{"formula": "Cu substituting Co at the Σ3 (112)[11̄0] symmetric tilt GB in Fm3̄m fluorite CoSi₂", "case": "Co substitutional site, 2.0 Å off the boundary plane, 1 solute/1.04 nm²", "xc": "r²SCAN", "remark": "not checked against measurements", "segregation energy from substitutional solution in the CoSi₂ bulk (negative when the solute is bound) [eV]": 0.34}